Simulation summary

When hexagonal Hf6CoGa2 (space group No. 189) (at a pressure of 12 GPa) is calculated with PET-OMat-S (machine-learned potential), the volume is 18 A^3/atom.

When trigonal Ti3MoCo2 (space group No. 164) is calculated with GGA-PBEsol, the heat of formation is -0.3 eV/atom.

We ran rVV10 on α-oxygen (relaxed from C2/m) and found that its shortest O–X distance (X any atom) is 1.227 Å.

When YTeF (space group P4/nmm) is calculated with GGA-PBEsol, the mass density is 6.559 g/cm^3, the mean nearest-neighbour distance is 2.679 Å, the unit-cell parameter a is 4.008 Å, the unit cell dimension c is 7.423 Å and the avg. NN distance at the Y site (4 neighbors) is 2.476 Å.